GeCSi6 (Pm), (001) plane strained biaxially by -4.5%, remaining dimensions unchanged; revPBE; density of states within about 0.2 eV of the Fermi energy: 0.152 states/eV per atom
A15 V3Ga (Pm-3n); DFT-PBEsol; density of states within about 0.2 eV of the Fermi energy: 1.863 states/eV per atom; spin polarisation in the vicinity of the Fermi level: -0.67 %; largest single-site spin moment (m_max): 0.066 μB
Co2AgAu (P-6m2); DFT-r2SCAN; density of states within about 0.2 eV of the Fermi energy: 0.626 states/eV per atom; spin polarisation in the vicinity of the Fermi level: -55.91 %; largest single-site spin moment (m_max): 2.050 μB
SrHg4S5 (R-3m); DFT-PBEsol; density of states within about 0.2 eV of the Fermi energy: 0.308 states/eV per atom
TaNbRu6 (P4/mmm), uniaxial strain ∥ [100]: -1.5%; SCAN; density of states within about 0.2 eV of the Fermi energy: 1.114 states/eV per atom
NbMo2CN2 (P-6m2), (11-20) plane strained biaxially by +1%, remaining dimensions unchanged; DFT-PBEsol; density of states within about 0.2 eV of the Fermi energy: 0.302 states/eV per atom; E(ε) − E(0): 5.553 meV atom⁻¹; average in-plane stress (σxx + σyy)/2 (tensile > 0): 8.854 GPa
Ca2Cd2O3S (P4/mmm); DFT-PBEsol (remark: doubtful); density of states within about 0.2 eV of the Fermi energy: 0.015 states/eV per atom
C15 YAl2, in the unit cell of CaAl2; DFT-PBE; density of states within about 0.2 eV of the Fermi energy: 0.591 states/eV per atom
rock-salt ZrC (Fm-3m), +1.5% uniaxial strain along [001]; DFT (LDA); density of states within about 0.2 eV of the Fermi energy: 0.150 states/eV per atom; mean carrier speed at the Fermi energy: 5.512 10⁵ m/s; E(ε) − E(0): 4.035 meV atom⁻¹; uniaxial stress σ (positive in tension): 6.822 GPa
PdBi (P63/mmc); DFT-PBE; density of states within about 0.2 eV of the Fermi energy: 0.501 states/eV per atom; Drude plasma energy ħω_p averaged over directions: 6.763 eV; in-plane Drude plasma frequency: 6.974 eV; Drude plasma energy ħω_p along the c axis: 6.320 eV; orientationally averaged ρλ figure of merit: 10.41 10⁻¹⁶ Ω m²; ρ0λ within the basal plane: 9.941 10⁻¹⁶ Ω m²
NiTi2 (Fm-3m); DFT-PBE; density of states within about 0.2 eV of the Fermi energy: 1.825 states/eV per atom
Pt6GeSi2 (P-62m), +1% biaxial strain in the (0001) plane; AM05; density of states within about 0.2 eV of the Fermi energy: 0.212 states/eV per atom
K (Im-3m); r²SCAN+D4; density of states within about 0.2 eV of the Fermi energy: 0.703 states/eV per atom; mean carrier speed at the Fermi energy: 8.890 10⁵ m/s; VRH shear modulus G: 1.30 GPa; Young's modulus E in the Hill approximation: 3.49 GPa; elastic stiffness c11: 4.15 GPa; elastic stiffness c12: 3.35 GPa; vs observed: shear modulus = 1.3 GPa (bcc), Young's modulus = 3.4 GPa, C11 = 3.71 GPa (bcc, single crystal, 295 K), C12 = 3.1 GPa (bcc, 298 K)
PbTiCSn (Pmm2); PBE+D3(BJ) (remark: doubtful: the average over energy may be far from the value at the Fermi level itself, and can even change the other way); density of states within about 0.2 eV of the Fermi energy: 0.611 states/eV per atom
Co2MoVP4 (P-6m2); DFT-PBE; density of states within about 0.2 eV of the Fermi energy: 0.433 states/eV per atom
L12 AuCu3 (Pm-3m), -0.8% (001) biaxial strain; BLYP; density of states within about 0.2 eV of the Fermi energy: 0.292 states/eV per atom; E(ε) − E(0): 0.342 meV atom⁻¹; average in-plane stress (σxx + σyy)/2 (tensile > 0): -0.632 GPa